Computed values

[r²SCAN] BiSbSeTe2 (P2/m), sheet, 3 layers: ionization energy = 5.02 eV
[GGA-PBEsol] Cd3Se2Te (Cmc21, No. 36): volume = 30.1 Å³ per atom
[GGA-PBE] tin platinum sulfide (SnPtS4) (Imma, No. 74), (110) surface, 5.1 Å thick layer: ionization energy = 5.53 eV
[revPBE+D3] Al3PAs2 (P3m1, No. 156), neutral vacant phosphorus site (VP), supercell size: 54 atoms (remark: doubtful): net spin moment of the cell = 0.500 μB, largest spin moment on one atom = 0.030 μB
[HSE] Cd5Se2Te3 (Cm, No. 8): computed band gap = 1.22 eV; vs lab value: CdSe0.4Te0.6 (alloy): band gap = 1.32 eV (minimum of gap versus composition)
[HSE06@PBE] PtZrSn2Te2S2Se4, ultrathin sheet (remark: doubtful): electron affinity = 4.86 eV
[GGA-PBE] L12 Fe3Pt (Pm-3m), (111) surface, 8.5 Å film (remark: doubtful: it includes the strain energy of another functional's geometry): surface energy = 2.16 J/m²
[PBE+D3(BJ)] Mo3SSe5 (Cm, No. 8), ultrathin sheet, number of layers: 3: cleavage energy = 0.58 J/m²
[r²SCAN] CoMgGeO4 (Imma, No. 74), neutral antisite magnesium on the cobalt sublattice (MgCo), supercell size: 28 atoms: net spin moment of the cell = 3 μB, largest spin moment on one atom = 2.430 μB
[RPBE] tantalum tungsten molybdenum silicide (Ta2WMoSi8) (Cmm2, No. 35), (010) surface, 12.0 Å thick layer (remark: doubtful: it includes the strain energy of another functional's geometry): surface energy = 1.98 J/m²
[GGA-PBE] zabuyelite (Li2CO3) (C2/c, No. 15), (001) surface, 11.2 Å thick layer: electron affinity = 1.02 eV
[MACE-MPA-0+D3(BJ) (machine-learned potential)] SnSSe (P3m1, No. 156), ultrathin sheet, number of layers: 4: cleavage energy = 0.41 J/m²
[optB88-vdW] In5P4Sb (I-4m2, No. 119), (100) surface, 6.4 Å thick layer: electron affinity = 4.72 eV
[LDA] cobalt nickel silicide (Co3NiSi8) (I4/mmm, No. 139), neutral native nickel interstitial (Ni_i), supercell size: 24 atoms: largest shift of a host atom = 0.121 Å
[rev-vdW-DF2] Ge2SSe (Pmn21, No. 31), neutral antisite germanium on the selenium sublattice (GeSe), supercell size: 32 atoms: mean outward shift of the defect site's first shell of neighbours = 0.026 Å, largest shift of a host atom = 0.267 Å
[r²SCAN] InBi2SbTe6, tin atom occupying a bismuth lattice site (SnBi) (site 1 of 2) in a sheet, 1 of 4 replaced (remark: doubtful): work function = 4.90 eV